First-principles data

compound, symmetry, theory, mean atomic volume [Å³ per atom]
rhombohedral SnLa2SrO6, No. 148, HSE06, 15.7